{"formula": "clean Rh(111)", "case": "C atom (in CH3; bonded to 3 H, and to 2 Rh of the surface; one of 2 alike) of reacted SiMe3(NHSiMe3) (split into C4H13NSi2 (on Rh) and 2 × CH3 (on Rh)), coverage 1.01 per nm²", "xc": "r²SCAN on r²SCAN+rVV10 geometries", "remark": "other products may be lower", "Bader charge on C in the ground state [e]": -0.32, "q_Bader(C) with the core hole (hole charge included) [e]": -1.07, "number of electrons gained by the adsorbate on core-hole formation from Bader analysis, which overestimates the charge transfer": 0.80, "initial-state C 1s CLS range over like atoms (max − min) [eV]": 0.06}
{"formula": "HfO2(-111) (monoclinic, clean surface)", "case": "C atom (in C6H16NSi; bonded to H, N and 2 C; one of 2 alike) of reacted SiH3(NiPr2) (split into C6H16NSi (on O) and H (on Hf)), coverage 0.76 per nm²", "xc": "r²SCAN on r²SCAN+rVV10 geometries", "remark": "other products may be lower", "Bader charge on C in the ground state [e]": 0.43, "q_Bader(C) with the core hole (hole charge included) [e]": -0.71, "number of electrons gained by the adsorbate on core-hole formation from Bader analysis, which overestimates the charge transfer": 0.11}
{"formula": "amorphous SiO2 surface with Si-CH3 species at an areal density of 4.1 nm⁻²", "case": "C atom (in a molecule with no bond to the surface; bonded to 3 H and S) of intact adsorbed MeSO3H, coverage 0.69 per nm²", "xc": "r²SCAN on r²SCAN+rVV10 geometries", "remark": "one small patch, and a learned potential made the glass", "Bader charge on C in the ground state [e]": -0.20, "q_Bader(C) with the core hole (hole charge included) [e]": -1.25, "number of electrons gained by the adsorbate on core-hole formation from Bader analysis, which overestimates the charge transfer": 0.08}
{"formula": "β-trisilicon tetranitride", "case": "C_{N}-C_{N} associate, charge 0, on the N site with 3 Si at 1.73 Å, atom: C with 1 C at 1.70 Å and 3 Si at 1.88 Å, part of the defect", "xc": "DFT (r2SCAN)", "ground-state Bader charge of C [e]": -2.05}
{"formula": "clean (100) surface of silicon with p(2×2) ordering of buckled dimers", "case": "C atom (bonded to O and 2 C, and to Si of the surface) of intact adsorbed acetone, coverage 0.85 per nm²", "xc": "r²SCAN on r²SCAN+rVV10 geometries", "Bader charge on C in the ground state [e]": -0.07, "q_Bader(C) with the core hole (hole charge included) [e]": -0.83, "number of electrons gained by the adsorbate on core-hole formation from Bader analysis, which overestimates the charge transfer": 0.41}
{"formula": "amorphous InGaZnO4 with 6.9 OH per nm²", "case": "C atom (in C8H25N4Sn; bonded to 3 H and N; one of 8 alike) of reacted Sn(NMe2)4 (turned into C8H25N4Sn (with H from the slab, on Ga and O)), coverage 0.86 per nm²", "xc": "r²SCAN on r²SCAN+rVV10 geometries", "remark": "one small patch, and a learned potential made the glass; the surface is metastable, as it has a lower form; other products may be lower", "Bader charge on C in the ground state [e]": 0.26, "q_Bader(C) with the core hole (hole charge included) [e]": -0.81, "number of electrons gained by the adsorbate on core-hole formation from Bader analysis, which overestimates the charge transfer": 0.14, "initial-state C 1s CLS range over like atoms (max − min) [eV]": 0.24}
{"formula": "O-precovered Ru(0001) (0.25 ML, hcp sites, 2×2)", "case": "C atom (bonded to H and 2 C, and to Ru of the surface; one of 6 alike) of intact adsorbed benzene, coverage 0.99 per nm²", "xc": "r²SCAN on r²SCAN+rVV10 geometries", "Bader charge on C in the ground state [e]": -0.11, "q_Bader(C) with the core hole (hole charge included) [e]": -1.22, "number of electrons gained by the adsorbate on core-hole formation from Bader analysis, which overestimates the charge transfer": 0.84}
{"formula": "hydroxylated α-Al2O3(0001) surface with 15.3 bridging OH groups per nm²", "case": "C atom (in C2H5Al; bonded to 2 H, C and Al) of the adsorbed product of the step O-H* + O-AlEt2* → (O)2AlEt* + C2H6 (earlier: AlEt3 monomer binds at O-H and loses Et as C2H6), coverage 0.73 per nm²", "xc": "r²SCAN on r²SCAN+rVV10 geometries", "remark": "the product may have lower forms", "Bader charge on C in the ground state [e]": -0.62, "q_Bader(C) with the core hole (hole charge included) [e]": -1.31, "number of electrons gained by the adsorbate on core-hole formation from Bader analysis, which overestimates the charge transfer": 0.11}
{"formula": "gaseous 2,2,6,6-tetramethyl-3,5-heptanedione (enol) (Hthd)", "case": "C atom (bonded to 3 H and C; C-C 1.53 Å), isolated molecule", "xc": "r²SCAN on r²SCAN+rVV10 geometries", "Bader charge on C in the ground state [e]": -0.01, "q_Bader(C) with the core hole (hole charge included) [e]": -1.10}
{"formula": "ZrO2(-111) (monoclinic, clean surface)", "case": "C atom (in C3H9Si; bonded to 3 H and Si; one of 3 alike) of the adsorbed product of the step SiMe3(NMe2) → SiMe3* + NMe2*, coverage 0.75 per nm²", "xc": "r²SCAN on r²SCAN+rVV10 geometries", "remark": "the product may have lower forms", "Bader charge on C in the ground state [e]": -0.78, "q_Bader(C) with the core hole (hole charge included) [e]": -1.42, "number of electrons gained by the adsorbate on core-hole formation from Bader analysis, which overestimates the charge transfer": 0.13, "initial-state C 1s CLS range over like atoms (max − min) [eV]": 0.11}
{"formula": "bare NiAl(110)", "case": "C atom (bonded to 2 O and C) of intact adsorbed acetic acid, coverage 1.08 per nm²", "xc": "r²SCAN on r²SCAN+rVV10 geometries", "remark": "at best metastable, as a reacted form is lower", "Bader charge on C in the ground state [e]": 1.60, "q_Bader(C) with the core hole (hole charge included) [e]": 0.34, "number of electrons gained by the adsorbate on core-hole formation from Bader analysis, which overestimates the charge transfer": 1.04}
{"formula": "hydroxylated wurtzite ZnO(0001), with 5.6 bridging OH per nm²", "case": "C atom (in C2H6GaO; bonded to 2 H, C and Ga) of the adsorbed product of the step O-GaEt2* + H2O → O-GaEt(OH)* + C2H6 (earlier: GaEt3 binds at O-H and loses Et as C2H6), coverage 0.92 per nm²", "xc": "r²SCAN on r²SCAN+rVV10 geometries", "remark": "the slab has an unscreened polarization field; the product may have lower forms", "Bader charge on C in the ground state [e]": -0.35, "q_Bader(C) with the core hole (hole charge included) [e]": -1.16, "number of electrons gained by the adsorbate on core-hole formation from Bader analysis, which overestimates the charge transfer": 0.22}
{"formula": "bare Ir(111)", "case": "C atom (in C4H10NSi; bonded to 3 H and C; one of 2 alike) of reacted SiH3(NEt2) (split into C4H10NSi (on Ir) and 3 × H (on Ir)), coverage 0.98 per nm²", "xc": "r²SCAN on r²SCAN+rVV10 geometries", "remark": "other products may be lower; the hole is probably overscreened in this small cell; a charge-transfer final state, so the main line may lie higher", "q_Bader(C) with the core hole (hole charge included) [e]": -1.09, "number of electrons gained by the adsorbate on core-hole formation from Bader analysis, which overestimates the charge transfer": 0.41}
{"formula": "clean W(110)", "case": "C atom (in C2H6N; bonded to 3 H and N; one of 2 alike) of the adsorbed product of the step Ti(NMe2)4 → Ti(NMe2)3* + NMe2*, coverage 0.88 per nm²", "xc": "r²SCAN on r²SCAN+rVV10 geometries", "remark": "the product may have lower forms", "Bader charge on C in the ground state [e]": 0.30, "q_Bader(C) with the core hole (hole charge included) [e]": -0.77, "number of electrons gained by the adsorbate on core-hole formation from Bader analysis, which overestimates the charge transfer": 0.57}
{"formula": "(110) surface of molybdenum with a 2×1 superstructure of oxygen in threefold hollows at half-monolayer coverage", "case": "C atom (bonded to 3 H and Si; one of 3 alike) of intact adsorbed SiMe3(OMe), coverage 0.89 per nm²", "xc": "r²SCAN on r²SCAN+rVV10 geometries", "remark": "at best metastable, as a reacted form is lower", "Bader charge on C in the ground state [e]": -0.81, "q_Bader(C) with the core hole (hole charge included) [e]": -1.48, "number of electrons gained by the adsorbate on core-hole formation from Bader analysis, which overestimates the charge transfer": 0.23, "initial-state C 1s CLS range over like atoms (max − min) [eV]": 0.07}
{"formula": "clean NiSi(010) (Pnma setting, b the shortest axis)", "case": "C atom (in C4H10AlO; bonded to H, O and 2 C) of reacted AlMe2(OiPr) (split into C4H10AlO (on Ni and Si) and CH3 (on Si)), coverage 0.44 per nm²", "xc": "r²SCAN on r²SCAN+rVV10 geometries", "remark": "the thin slab distorts; the surface is metastable, as it has a lower form; other products may be lower", "Bader charge on C in the ground state [e]": 0.44, "q_Bader(C) with the core hole (hole charge included) [e]": -0.62, "number of electrons gained by the adsorbate on core-hole formation from Bader analysis, which overestimates the charge transfer": 0.46}
{"formula": "β-gallium sesquioxide", "case": "C_{O}-Ga_{i} associate, charge +3, on the Ga site with 4 O at 1.84 to 1.87 Å and the O site with 3 Ga at 1.84 to 1.94 Å, atom: C with 1 O at 1.56 Å and 3 Ga at 1.91 to 2.01 Å, part of the defect", "xc": "DFT (r2SCAN)", "ground-state Bader charge of C [e]": -0.72}
{"formula": "4H-carborundum", "case": "C_{i}-H_{i} associate, 4H polytype, charge -1, on the C site with 4 Si at 1.88 to 1.90 Å, atom: C with 1 H at 1.09 Å, 1 C at 1.47 Å and 2 Si at 1.72 to 1.84 Å, part of the defect", "xc": "DFT (r2SCAN)", "ground-state Bader charge of C [e]": -1.32}
{"formula": "Si-terminated bare CoSi2(111) surface (outermost trilayer Si-Co-Si)", "case": "C atom (in C3H10AlN; bonded to 3 H and N; one of 3 alike) of reacted AlH3(NMe3) (split into C3H11AlN (on Co and Si) and H (on Co)), coverage 0.91 per nm²", "xc": "r²SCAN on r²SCAN+rVV10 geometries", "remark": "other products may be lower; the hole is probably overscreened in this small cell", "q_Bader(C) with the core hole (hole charge included) [e]": -0.81, "number of electrons gained by the adsorbate on core-hole formation from Bader analysis, which overestimates the charge transfer": 0.45}
{"formula": "bare Pt(111)", "case": "C atom (in C10H9Ru; bonded to 2 C and Ru, and to Pt of the surface) of the adsorbed product of the step RuCp2 → C10H9Ru* + H* (RuCp2 dissociates at a C-H bond of a ring), coverage 0.94 per nm²", "xc": "r²SCAN on r²SCAN+rVV10 geometries", "remark": "the program warned about the relaxation's electronic state; the product may have lower forms", "Bader charge on C in the ground state [e]": -0.09, "q_Bader(C) with the core hole (hole charge included) [e]": -1.01, "number of electrons gained by the adsorbate on core-hole formation from Bader analysis, which overestimates the charge transfer": 0.97}